Simulation summary

Calculations on an adsorbed Pt monomer on Ni(111) stretched biaxially by 1.5% with r2SCAN+rVV10 (remark: this method missed its lab check on metal adatoms; the adatom is metastable, as it's lower once it enters or rearranges the surface) yield an adsorption energy referenced to the isolated gas-phase atom (negative if bound) of -5.125 eV.
With rev-vdW-DF2, we obtain for an individual carbon adatom on the surface of monolayer 1T-PtSe2 (remark: not checked against measurements; the adatom is metastable, as it's lower once it enters or rearranges the surface) an adsorption energy referenced to the isolated gas-phase atom (negative if bound) of -3.612 eV.